{"compound": "AlGa6Zn", "space_group": "Pm, #6", "method": "r2SCAN+rVV10", "density ρ [g/cm³]": 5.68, "energy relative to competing phases [meV atom⁻¹]": 32, "E_coh [eV per atom]": 2.92, "density of states at the Fermi level [per eV per atom]": 0.21}
{"compound": "Li2PtSi", "space_group": "P42/mmc, #131", "method": "r2SCAN meta-GGA", "density ρ [g/cm³]": 7.75, "energy relative to competing phases [meV atom⁻¹]": -22, "E_coh [eV per atom]": 4.09, "density of states at the Fermi level [per eV per atom]": 0.15}
{"compound": "CdLi2O2", "space_group": "P-4m2, #115", "method": "r2SCAN+D4", "density ρ [g/cm³]": 4.79, "energy relative to competing phases [meV atom⁻¹]": 66}
{"compound": "NaO6VW", "space_group": "R3, #146", "system": "spin-restricted", "method": "r2SCAN meta-GGA", "density ρ [g/cm³]": 5.46, "E_coh [eV per atom]": 5.78}